Computed values

compound, space group, case, theory, remark, result
AgAu3Bi4O8, "R-3m, No. 166", -, DFT-PBEsol, -, c13 97.56 GPa; c33 203.3 GPa; c44 6.62 GPa; VRH Poisson's ratio 0.423; longitudinal sound speed in the polycrystalline material 3.638 km s⁻¹; polycrystalline shear wave velocity 1.329 km s⁻¹
MnCo4Te6, "R-3, No. 148", -2% biaxial strain in the (0001) plane, hybrid DFT (HSE06), not the ground state, net spin moment 0.68 μB/atom
GdSH, "P4/nmm, No. 129", -, DFT-PBEsol, -, theoretical density 6.929 g/cc; mean nearest-neighbour (NN) spacing 2.485 Å; cell parameter a 3.770 Å; lattice constant c 6.418 Å; average distance from the H site to its 8 nearest neighbors 2.501 Å
La2Rh3Cd, "R-3m, No. 166", on the lattice of La2Rh3Zn, DFT (r2SCAN), -, average DOS within approximately ±0.2 eV of the Fermi level 0.466 states/eV per atom; arithmetic mean of the Voigt and Reuss shear moduli 46.23 GPa; VRH Young's modulus 125.6 GPa; c11 200.2 GPa; c12 82.07 GPa; c13 136.3 GPa
ludlamite H8Fe3P2O12, -, -, TPSSh, -, net spin moment 0.48 μB/atom
hcp Co, "P6_3/mmc, No. 194", -1.6% uniaxial strain along [1-100], MACE-MPA-0 (machine-learned potential), -, strain energy 2.239 meV atom⁻¹; σ_uniaxial (tensile > 0) -4.166 GPa
Sr2SiGeH12, R-3m, -1.2% biaxial strain in the (0001) plane, MACE-MPA-0+D3(BJ) (machine-learned potential), -, strain energy 0.778 meV atom⁻¹; mean in-plane stress σ_∥ (positive = tensile) -1.053 GPa
CaLaPt2Ni6B2, "P6/mmm, No. 191", -2% biaxial strain in the (0001) plane, PET-OMat-S (machine-learned potential), -, strain energy 9.090 meV atom⁻¹; mean in-plane stress σ_∥ (positive = tensile) -5.572 GPa
Ba2UCuO6, "I4/mmm, No. 139", -, MS1, -, highest spin magnetic moment among all atomic sites 0.656 Bohr magnetons
NiAs-type VS, "P6_3/mmc, No. 194", -, DFT-PBEsol, -, average DOS within approximately ±0.2 eV of the Fermi level 0.717 states/eV per atom; average Fermi velocity 3.768 10⁵ m/s
MgAg6Al, "P4/mmm, No. 123", -, SevenNet-l3i5 (machine-learned potential), -, K_0 87 GPa
Ti2TaCu6, P6/mmm, at 3 GPa, DFT (r2SCAN), -, cell parameter a 7.282 Å; lattice constant c 2.545 Å; theoretical density 9.350 g/cc; mean nearest-neighbour (NN) spacing 2.451 Å; minimum first-shell distance around Cu 2.404 Å; longest Cu–neighbour distance in the first coordination sphere 2.751 Å
Ca3MgGe6, "Pm, No. 6", -, hybrid DFT (HSE06), -, average DOS within approximately ±0.2 eV of the Fermi level 0.098 states/eV per atom
MoWPt4Si6, Pm, -3% biaxial strain in the (001) plane, DFT-PBEsol, -, volume per atom 14.1 Å³/atom
NaCuSe, Cmme, -, WC, doubtful: it includes the strain energy of another functional's geometry, ΔH_f -0.48 eV atom⁻¹
Zr2SnSSe5, "Cm, No. 8", +1.6% biaxial strain in the (001) plane, r2SCANh, -, computed bandgap energy 0.53 eV
Mn5Ni, "P-62m, No. 189", -, DFT-PBEsol, -, average DOS within approximately ±0.2 eV of the Fermi level 1.281 states/eV per atom; arithmetic mean of the Voigt and Reuss shear moduli 132.2 GPa; VRH Young's modulus 346.2 GPa; c11 470.3 GPa; c12 254.1 GPa; c13 178.6 GPa
Cd4Sn4S2Te5Se, "P2/m, No. 10", -, DFT-PBEsol, -, computed bandgap energy 0.00 eV
Ta6FeP2, "P-62m, No. 189", -, DFT-PBEsol, -, c33 340.1 GPa; c44 107.4 GPa; VRH Poisson's ratio 0.311; longitudinal sound speed in the polycrystalline material 5.098 km s⁻¹; polycrystalline shear wave velocity 2.669 km s⁻¹; θ_D from the mean sound velocity 357.6 K
HfSn2PtS8, "P3m1, No. 156", +1.2% biaxial strain in the (0001) plane, rev-vdW-DF2, -, median of the optical transition energies 3.869 eV; strain energy 3.031 meV atom⁻¹; mean in-plane stress σ_∥ (positive = tensile) 1.907 GPa
CaLiGe, P63/mmc, -, DFT-PBEsol, -, c44 28.06 GPa; VRH Poisson's ratio 0.184; longitudinal sound speed in the polycrystalline material 5.205 km s⁻¹; polycrystalline shear wave velocity 3.239 km s⁻¹; θ_D from the mean sound velocity 385.4 K
Ti2TaFe, "P4/mmm, No. 123", -, MACE-MPA-0 (machine-learned potential), -, volume per atom 15.3 Å³/atom
Cs2NpCl6, "Fm-3m, No. 225", -, MS-PBEl, -, volume per atom 39.1 Å³/atom
Hf2V2SSe7, P3m1, -, PBEsol+DMFT, -, computed bandgap energy 0.00 eV